Calculated properties

| crystal | space group | case | theory | remark | result |
|---|---|---|---|---|---|
| α-Al2O3 | R-3c | Mg on Al's site next to Y on Al's site, in its lowest form at each charge | HSEsol | the supercell may bias an open shell's anisotropy; not checked against measurements | algebraically smallest eigenvalue of Pij, the elastic dipole tensor, in the 0 charge state (positive if the crystal expands) 20.6 eV; middle principal value of the elastic dipole tensor Pij at q = 0 (positive = expands the crystal) 27.3 eV; P1 in the 0 charge state (elastic dipole principal values ordered P1 ≥ P2 ≥ P3, positive for dilatation of the crystal) 33.5 eV |
| alpha-quartz SiO₂ | - | Al_{Si}–C_{Si} center, in its lowest form at each charge | HSE06 | the supercell may bias an open shell's anisotropy; not checked against measurements | lowest eigenvalue of the elastic dipole tensor in charge state +1, with the Fermi level at the VBM (positive for lattice expansion) -6.2 eV; intermediate principal value of the elastic dipole tensor (positive = expansive) for charge state +1, Fermi level at the VBM -3.1 eV; maximum principal elastic dipole, charge +1, EF − E_VBM = 0 (positive for expansion) 7.4 eV |
| 4H-SiC | P63mc | B on C's site next to Be on Si's site, in its lowest form at each charge | DD-r2SCAN | the pair may not be bound; not checked against measurements | lowest eigenvalue of the elastic dipole tensor in charge state -3, with the Fermi level at the VBM (positive for lattice expansion) 3.4 eV; intermediate principal value of the elastic dipole tensor (positive = expansive) for charge state -3, Fermi level at the VBM 3.7 eV; maximum principal elastic dipole, charge -3, EF − E_VBM = 0 (positive for expansion) 15.4 eV |
| monoclinic HfO2 | P21/c | Ba on Hf's site next to C on O's site, in its lowest form at each charge | HSE06 | not checked against measurements | lowest eigenvalue of the elastic dipole tensor in charge state +2, with the Fermi level at the VBM (positive for lattice expansion) 16.3 eV; intermediate principal value of the elastic dipole tensor (positive = expansive) for charge state +2, Fermi level at the VBM 24.8 eV; maximum principal elastic dipole, charge +2, EF − E_VBM = 0 (positive for expansion) 35.4 eV |
| monoclinic ZrO₂ | P2₁/c | C_{O}–Ti_{Zr} center, in its lowest form at each charge | HSE06 | not checked against measurements | lowest eigenvalue of the elastic dipole tensor in charge state +4, with the Fermi level at the VBM (positive for lattice expansion) 2.2 eV; intermediate principal value of the elastic dipole tensor (positive = expansive) for charge state +4, Fermi level at the VBM 17.6 eV; maximum principal elastic dipole, charge +4, EF − E_VBM = 0 (positive for expansion) 20.1 eV |
| wurtzite ZnO | P6₃mc | point defect Pdᵢ, in the lowest form on its migration path | r2SCAN | a rival form or path lies close; not checked against measurements | algebraically smallest eigenvalue of Pij, the elastic dipole tensor, in the 0 charge state (positive if the crystal expands) 14.3 eV; middle principal value of the elastic dipole tensor Pij at q = 0 (positive = expands the crystal) 17.8 eV; P1 in the 0 charge state (elastic dipole principal values ordered P1 ≥ P2 ≥ P3, positive for dilatation of the crystal) 20.1 eV |
| beta-Ga₂O₃ | - | N_{O}–Sn_{Ga} center, in its lowest form at each charge | r2SCAN | the pair may not be bound; not checked against measurements | lowest eigenvalue of the elastic dipole tensor in charge state +2, with the Fermi level at the VBM (positive for lattice expansion) -0.3 eV; intermediate principal value of the elastic dipole tensor (positive = expansive) for charge state +2, Fermi level at the VBM 14.1 eV; maximum principal elastic dipole, charge +2, EF − E_VBM = 0 (positive for expansion) 16.4 eV |
| diamond cubic Si | Fd3̄m | Ag_{Si}–Hᵢ center, in its lowest form at each charge | HSE06 | - | lowest eigenvalue of the elastic dipole tensor in charge state +1, with the Fermi level at the VBM (positive for lattice expansion) -2.5 eV; intermediate principal value of the elastic dipole tensor (positive = expansive) for charge state +1, Fermi level at the VBM 5.5 eV; maximum principal elastic dipole, charge +1, EF − E_VBM = 0 (positive for expansion) 14.3 eV |
| wurtzite GaN | - | point defect Nb_{Ga}, in its lowest form at each charge | HSEsol | not checked against measurements | lowest eigenvalue of the elastic dipole tensor in charge state +2, with the Fermi level at the VBM (positive for lattice expansion) 2.1 eV; intermediate principal value of the elastic dipole tensor (positive = expansive) for charge state +2, Fermi level at the VBM 11.3 eV; maximum principal elastic dipole, charge +2, EF − E_VBM = 0 (positive for expansion) 11.3 eV |